{"formula": "Se vacancy with added F near the interface of amorphous HfO2 on monolayer WSe2", "case": "1.6 Å from interface 1, on the WSe₂ monolayer side", "xc": "r²SCAN+rVV10", "remark": "one site in one model; a metastable level in HSE06; the same calculation in HSE06 missed its lab check", "transition level above valence band of monolayer WSe2 (+1/0) [eV]": 0.72}